{"compound": "HfRhP", "space_group": "P-62m", "method": "DFT-HSE06", "remark": "doubtful: it includes the strain energy of another functional's geometry", "formation energy [eV per atom]": -1.38}